DFT results

Crystal & Symmetry & System & experiment & Functional & Remark & Result \\
\hline
PtReHf₂ & P4/mmm, No. 123 & - & - & HSE06 & - & K_0 207 GPa \\
AuCl₃ & P2₁/c, No. 14 & (001) biaxial strain, ε_∥ = +1%, ε_⊥ = 0 & - & GW (G₀W₀@r2SCAN) & - & calculated minimum direct band gap 3.793 eV \\
Al₂Sr₃O₆ & I4/mmm, No. 139 & biaxial ε_∥ = +2.4%, (100) plane & unstrained Al2Sr3O6 (Pa-3): band gap = 6.3 eV & revPBE0 & - & calculated VBM–CBM gap 4.27 eV \\
SnZnLi₂ & F4̄3m, No. 216 & - & - & SevenNet-0 (machine-learned potential) & - & VRH shear modulus G 5.92 GPa; Hill Young's modulus E_H 16.93 GPa; elastic stiffness c11 41.66 GPa; elastic stiffness c12 39.63 GPa; elastic stiffness c44 15.21 GPa; Poisson's ratio (Hill) 0.430 \\
AuSrSe₂ & C2/m, No. 12 & - & - & r2SCAN & doubtful: the cells may differ in a second way, such as a distortion that only some of them made, so their differences needn't come from the stated change & calculated density 6.710 g/cm^3; mean distance to the closest neighbouring atom 2.626 Å; lattice parameter a 7.078 Å; unit-cell parameter b 4.659 Å; c lattice constant 6.757 Å; conventional unit-cell parameter β 100.6 deg \\
Hg₂CsP & I4₁/amd, No. 141 & - & - & r2SCAN & - & calculated density 5.150 g/cm^3; mean distance to the closest neighbouring atom 2.909 Å; lattice parameter a 9.950 Å; c lattice constant 7.361 Å; ⟨d_NN⟩ (Hg site, 2-fold coordination) 2.652 Å \\
NdNi4Cu & Cmmm & - & - & PBEsol & - & electronic DOS in a window of about ±0.2 eV centered on the Fermi energy 2.059 states/eV per atom; near-E_F spin polarization 71.51 %; largest atomic spin magnetic moment 2.911 μ_B \\
Sn₄CGe₃ & P3m1, No. 156 & - & - & r2SCAN+rVV10+SOC & doubtful & electronic DOS in a window of about ±0.2 eV centered on the Fermi energy 0.235 states/eV per atom \\
Mn₂TiTe₆ & C2/m, No. 12 & - & - & rev-vdW-DF2 & - & electronic DOS in a window of about ±0.2 eV centered on the Fermi energy 0.569 states/eV per atom; near-E_F spin polarization -46.18 %; largest atomic spin magnetic moment 2.665 μ_B \\
GeSc₂S₄ & I4̄m2, No. 119 & - & - & PBEsol & - & enthalpy of formation -1.40 eV atom⁻¹ \\
C9H6CrO3 & P21/m & - & - & HSE06+D3 & - & calculated minimum direct band gap 4.358 eV \\
ZrFeF₆ & P4/mmm, No. 123 & ordering with P4/mmm symmetry, 33% of pairs unlike & - & PBEsol & - & magnetization M 0.53 μ_B/atom \\
AuNaO₂ & C2/m, No. 12 & - & - & r2SCAN & - & calculated minimum direct band gap 1.925 eV \\
Hf5Ga4 & P63/mcm & - & - & vdW-DF3-opt2 & - & calculated VBM–CBM gap 0.00 eV \\
FeZrScGe₂ & C2/m, No. 12 & - & - & MACE-MPA-0 (machine-learned potential) & - & K_0 120 GPa \\
MoO₃-II & P2₁/m, No. 11 & +3% [100]/[010] shear strain & - & vdW-DF-C09 & - & m_h* (harmonic average over directions) 1.628 m0; total energy per atom referenced to zero strain 2.376 meV/atom; shear stress 2.083 GPa \\
GaInS₃ & P6₁, No. 169 & biaxial ε_∥ = +2%, (0001) plane & - & r2SCAN & - & effective mass of electrons 0.26 m0 \\
SnAg₆ & R3̄m, No. 166 & - & - & PBEsol & - & enthalpy of formation 0.00 eV atom⁻¹ \\
SnSc₂O & P6₃/mmc, No. 194 & - & - & MACE-MPA-0 (machine-learned potential) & without LO-TO splitting & highest-frequency Γ mode without LO–TO splitting 320 cm^-1 \\
RuLaSbO₆ & P312, No. 149 & - & - & optPBE-vdW & - & magnetization M 0.22 μ_B/atom \\
SnSr₂Sb₂ & Immm, No. 71 & - & - & PET-OMAD-S (machine-learned potential) & - & enthalpy of formation -0.79 eV atom⁻¹ \\
C7H3F2Sb & P21/m & - & - & r2SCAN+D3(BJ) & - & enthalpy of formation -0.15 eV atom⁻¹ \\
C₆H₁₆O₁₄ & P1̄, No. 2 & biaxial ε_∥ = -0.5%, (001) plane & - & r2SCAN+D3(BJ) & - & m_h* (harmonic average over directions) 1.761 m0; mean biaxial stress (tension positive) -0.366 GPa \\
As₂SSe₂ & R3̄m, No. 166 & uniaxially strained by +2.4% along [112̄0] & - & HSE06+D3 & - & volume 22.1 Å3/atom \\
Ne & Im3̄m, No. 229 & - & Ne (solid, Fm-3m): density = 1.45 g/cm³ & HSE06+D3 & doubtful: two programs disagree under rVV10 & lattice parameter a 3.310 Å; calculated density 1.849 g/cm^3; mean distance to the closest neighbouring atom 2.866 Å; shortest Ne–X distance (X in the first shell) 2.866 Å; d_max from Ne to its first coordination shell 2.866 Å \\
AlSiO₃ & P3̄1m, No. 162 & uniaxially strained by -2% along [11̄00] & - & HSE06 & - & volume 10.6 Å3/atom \\
Mn₂LaGeSi & I4mm, No. 107 & spin-polarized, FM & - & mBEEF & - & electronic DOS in a window of about ±0.4 eV centered on the Fermi energy 0.803 states/eV per atom; near-E_F spin polarization -9.34 %; largest atomic spin magnetic moment 3.196 μ_B \\
Dy₂Si₂O₇ & C2/m, No. 12 & - & - & SevenNet-l3i5+D3(BJ) (machine-learned potential) & - & lowest q = 0 optical phonon frequency ν_opt (minus sign if imaginary) 81.61 cm^-1 \\
LuYSi₂ & Amm2, No. 38 & - & - & PBEsol & - & volume 20.2 Å3/atom \\
C₈H₇NO₂ & P2₁, No. 4 & - & - & r2SCAN+D3(BJ) & - & enthalpy of formation -0.27 eV atom⁻¹ \\
ReMoW₂Se₈ & Imm2, No. 44 & - & - & optB88-vdW & - & electronic DOS in a window of about ±0.4 eV centered on the Fermi energy 0.233 states/eV per atom \\
K₂CAs₂ & C2/m, No. 12 & - & - & optB86b-vdW & - & m_h* (harmonic average over directions) 1.025 m0 \\